Calculated properties

At the RPBE on r2SCAN+rVV10 geometries level, polar o-phase (Pca21) Hf0.5Zr0.5O2(001) with RuAl(110) top and bottom contacts shorted together (8 cation planes thick, ordered alloy, CsCl-type RuAl strained to fit the film, abrupt single-domain model, polarization counted from cubic fluorite, with 1 O added for each outermost cation at its top interface, polarized away from the top interface) (remark: not checked against measurements; an electrode reconstructed; includes any change in the interface's reconstruction) shows an uncorrected change in energy on oxygen uptake by the stoichiometric interface, with O2 at 0 K as reference of -2.72 eV per O added.